(10-12)[1-210] symmetric tilt grain boundary in hcp Ru, pulled along its normal at 0 K with the lateral lattice held, 32-site bicrystal 2.7 Å across at its narrowest with boundaries 13 Å apart, 450 eV cutoff, strain counted from the clean bicrystal's length by r²SCAN (remark: not fully relaxed) => r_void (largest void, to the closest nucleus) at 15% applied strain 2.8 Å, largest lateral slip between neighbouring atoms (at 15% strain) 1.1 Å
an isolated pair of neutral Mn and In atoms, lowest electronic state found, relative to the separate atoms by scalar-relativistic CCSD(T) (remark: not checked against measurements) => interaction potential at an internuclear distance of 0.3 Å 7879.7 eV, interaction potential at an internuclear distance of 0.35 Å 5304.8 eV, interaction potential at an internuclear distance of 0.4 Å 3704.5 eV, interaction potential at an internuclear distance of 0.45 Å 2676.5 eV, interaction potential at an internuclear distance of 0.5 Å 1974.2 eV, interaction potential at an internuclear distance of 0.6 Å 1059.4 eV
a free-standing (100) film of 6 cation layers cut from polar orthorhombic (Pca21) ZrO2, polar axis c, with 1 × (O replaced by NH) on each face per 26 Å² cell by HSE06 on r2SCAN+rVV10 geometries (remark: this method missed its lab check; sensitive to the arrangement of H; the k-mesh can miss a band edge) => mean bulk-based ionization potential (IP) of the top and bottom surfaces 7.52 eV
low-cristobalite SiO2(101) carrying 4.9 single (Q³) SiOH groups per 100 Å², reaction O-H* + AlHMe2 → O-AlMe2* + H2 (first ligand exchange), 1.63 nm² cell by r2SCAN+rVV10 => Al–O interatomic distance for the new bond in the product structure 1.74 Å
Al3Li in Pm-3m, Al on Li's site by PBEsol + dilute-defect thermodynamics with r2SCAN vibrations (remark: not checked against measurements) => lg c_d at thermal equilibrium, 400 °C, stoichiometric material, c_d per lattice site -2.1, base-10 logarithm of the equilibrium number of defects per lattice site at 400 °C in off-stoichiometric material with 0.2 at.% excess aluminum -2.0, base-10 logarithm of the equilibrium number of defects per lattice site at 400 °C in off-stoichiometric material with 0.2 at.% excess lithium -2.1
cubic Ir (iridium) in Fm-3m, #225, pair of carbon interstitials, 108-site supercell, 4.71 Å apart, sharing no host neighbours, each C beside 6 Ir by PBEsol on rescaled r2SCAN geometries (remark: not checked against measurements; may not be converged with the k-mesh) => E_b (positive if bound) -0.037 eV
F/a-Al2O3 at 7.2 F atoms nm⁻², F atom (bonded to C; one of 2 alike) of intact adsorbed CHF3, coverage 0.90 per nm² by PBEsol ΔSCF on r2SCAN+rVV10 geometries (remark: its lab check passed, but had no case like this; one small patch, and a learned potential made the glass; the surface is metastable, as it has a lower form) => F 1s core-electron binding energy (CEBE) from the adsorbate-free substrate's vacuum level on a scale anchored to one measured line 695.22 eV
amorphous phase of Si4O5N2, reaction Si-O + H2O → Si-OH + H-O of one molecule with one Si-O bond, at one 1.64 Å bond picked for a low transition state, with the attacked Si bonded to 3 O and 1 N, and the leaving O to 2 Si at an angle of 94° to the bond by rev-vdW-DF2 on r2SCAN+rVV10 geometries (remark: barely checked against measurements; a learned potential made the glass; probably about 0.2 eV too low, to judge by coupled cluster on molecules) => E_TS (vs. free gas + empty glass) 0.19 eV, activation energy relative to the molecule's lowest-energy state next to the bond 0.70 eV
V_O–N complex near the a-Al2O3/bixbyite In2O3(001) interface, 0.1 Å into the amorphous Al2O3 from interface 1 by HSE06 (remark: one site in one model) => net spin moment, q = -1 0.00 Bohr magnetons, minimum bond length at the N atom (N–Al bond), charge state -1 1.811 Å, IAO charge of the N atom, charge state -1 -1.06 e
cubic TiN (titanium(III) nitride) in Fm-3m, #225, under a constant hydrostatic pressure of 8 GPa, in tension along [111], other stresses relaxed, stress and strain counted from the hydrostatic state by r²SCAN => interatomic distance of the most elongated Ti-N neighbor pair at 12.5% strain in tension 2.154 Å, interatomic distance of the most elongated Ti-N neighbor pair at 15% strain in tension 2.169 Å, interatomic distance of the most elongated Ti-N neighbor pair at 17.5% strain in tension 2.184 Å
orthorhombic TiSi (titanium monosilicide) in Pnma, #62, off-center substitutional F at the Ti site by PBEsol + defect scattering theory (remark: not checked against measurements; only the initial slope, as a whole at.% may add far less; another form has nearly the same energy) => Δρ_0,avg/c in the dilute limit 94.4 μΩ cm per at.%
gaseous Rh(EtCp)(C2H4)2, name: (ethylcyclopentadienyl)bis(ethylene)rhodium by ωB97M-V//ωB97X-D3(BJ) => contribution of carbon 2p atomic orbitals to the molecular orbital that loses an electron on vertical ionization 74 %, contribution of rhodium 4d atomic orbitals to the molecular orbital that loses an electron on vertical ionization 20 %, r.m.s. radius of the orbital that loses an electron on vertical ionisation 2.2 Å
a-Ga2O3 containing one V_O, 180-atom sample no. 6, Fermi level at the conduction band minimum, against ½O2 by DD-PBE0 (remark: a learned potential made the glass; not checked against measurements; corrected for the glass's own relaxation) => E_f + E_m (lowest formation energy, long-range migration barrier), q = +2 6.27 eV
a-InGaZnO4 (cooling rate 3 K/ps), O atom (bonded to 1 In and 2 Ga; 3.38 Å from the defect) at an O vacancy holding one H (charge -1; as H on metal; the missing O was bonded to 1 In, 1 Ga and 2 Zn; nearest metals Ga at 1.7 Å, Zn at 1.9 Å, In at 2.4 Å, Zn at 2.5 Å and Ga at 3.5 Å) by LAK on r2SCAN geometries (remark: such values missed their lab check; a learned potential made the glass; it may ionize in a larger cell; metals trap two of the electrons, and in HSE06 such forms are almost never as stable as charge +1) => C_Q(¹⁷O) 3.91 MHz
amorphous InGaZnO_x (In/Ga/Zn molar ratio 4/1/1), O atom (bonded to 2 In and 1 Ga; to 3 In and 1 Ga without the defect; 3.61 Å from the defect) at interstitial H (charge +1; as a hydroxyl; nearest metals In at 2.6 Å, Zn at 2.6 Å, In at 2.7 Å, In at 2.8 Å and Ga at 3.2 Å) by LAK on r2SCAN geometries (remark: such values missed their lab check; a learned potential made the glass) => C_Q(¹⁷O) -3.08 MHz
non-crystalline Al2O3 layer over a non-crystalline SiO2 underlayer, model's 2 O atoms bonded to four Al in the amorphous Al2O3 in a stack by PBEsol on HSE06 geometries (remark: atoms' shifts narrowly missed their lab check; one small model of the interface) => mean initial-state O 1s core-level shift (CLS), referenced to the average BE inside the a-Al2O3 0.31 eV, minimum initial-state O 1s core-level shift relative to the mean line inside the amorphous Al2O3 0.28 eV, maximum initial-state O 1s binding energy minus the corresponding average inside the amorphous Al2O3 0.33 eV